First-principles data

According to PBEsol, tetragonal Ag2 Ba1 Mg6 (P4/mmm, tetragonal) has a D(E) averaged from about 0.4 eV below to about 0.4 eV above E$_{F}$ of 0.497 states/eV per atom.
At the v2-sregTM level, CoAg2Cu (Pmm2) shows a D(E) averaged from about 0.4 eV below to about 0.4 eV above E$_{F}$ of 0.540 states/eV per atom, a spin polarisation near the Fermi level of -44.02 % and a largest atomic spin magnetic moment of 1.901 Bohr magnetons.